Computed values

| Compound | Space group | Case | Functional | Remark | Calculated E_gap [eV] |
|---|---|---|---|---|---|
| orthorhombic AgAl4Ni3 | Cmmm, No. 65 | - | DFT-r2SCAN | - | 0.0 |
| CsKH2F4 | I422 | (100) surface, 5.9 Å film | DFT-PBEsol | doubtful: the cells may differ in a second way, such as a distortion that only some of them made, so their differences needn't come from the stated change | 6.6 |
| (010)-oriented orthorhombic Ag2F5Na3 surface | Immm, No. 71 | 4.9 Å slab | HSE06@PBE | - | 3.6 |
| Zr2N2ClBr | R3m | sheet, 2 layers | PBE+D3(BJ) | - | 1.5 |